Calculated properties

1. GeS4Sc6Si [Pmmm, #47], superlattice period 1 + 1: PBEsol heat of formation -1.6 eV per atom
2. ZrPtCuIn [P42/mmc]: optPBE-vdW average volume per atom 18 Å^3/atom
3. LaYMgGa [P4mm]: r²SCAN average volume per atom 27 Å^3/atom
4. Co2CuFe3Ir2 [P4/mmm, #123], superlattice period 2 + 2: PBEsol theoretical band gap 0.0 eV